Computed values

r²SCAN predicts that cubic WTa in Fd-3m, No. 227 (on the lattice of WMo) has an average nearest-neighbor distance of 2.737 Å and an average nearest-neighbor distance at the 8-coordinate Ta site of 2.737 Å.
r²SCAN predicts that orthorhombic Sc2TiN3 in Immm, No. 71 (on the lattice of Sc2ZrN3) has an average nearest-neighbor distance of 2.233 Å and an average nearest-neighbor distance at the 6-coordinate Ti site of 2.224 Å.
GGA-PBEsol predicts that monoclinic Ge2BiGaSe5 in Cm, No. 8 (on the lattice of Ge2BiSbSe5) has an average nearest-neighbor distance of 2.550 Å and an average nearest-neighbor distance at the 6-coordinate Ga site of 2.750 Å.
r²SCAN+D3(BJ) predicts that trigonal ZrPb2S5Se in P3m1, No. 156 (on the lattice of ZrSn2S5Se) has an average nearest-neighbor distance of 2.632 Å and an average nearest-neighbor distance at the 6-coordinate Pb site of 2.673 Å.
r²SCAN gives tetragonal TaTiSi in I4/mmm, No. 139 (on the lattice of ZrTiSi) an average nearest-neighbor distance of 2.711 Å and an average nearest-neighbor distance at the 5-coordinate Ta site of 2.752 Å.
r²SCAN predicts that rhombohedral ordered Cd0.75Zn0.25Se in R3m, No. 160 (on the lattice of Cd3ZnS4) has an average nearest-neighbor distance of 2.470 Å and an average nearest-neighbor distance at the 4-coordinate Se site of 2.497 Å.
r²SCAN predicts that trigonal HgCd3STe3 in P3m1, No. 156 (on the lattice of HgZn3STe3) has an average nearest-neighbor distance of 2.595 Å and an average nearest-neighbor distance at the 4-coordinate Cd site of 2.617 Å.
r²SCAN predicts that Ga4Al3As3Sb4 in R3m (on the lattice of Ga4Al3P3Sb4) has an average nearest-neighbor distance of 2.498 Å and an average nearest-neighbor distance at the 4-coordinate As site of 2.484 Å.